formula & method & remark & d(Ta_ads–Al_surf), shortest [Å] & shortest bond from adsorbate Ta to surface Ta [Å] & d(C_ads–Al_surf), shortest [Å] & d(F_ads–Al_surf), shortest [Å] & largest Ta-C bond length inside the adsorbate [Å] & adsorbate C–C bond length [Å] \\
\hline
Ta(C2H4)F4 adsorbed on Al-terminated Al3Ta(110) & rev-vdW-DF2 & some starts fell apart, so it may be short-lived & 2.89 & 3.00 & 2.22 & 1.78 & 2.29 & 1.49 \\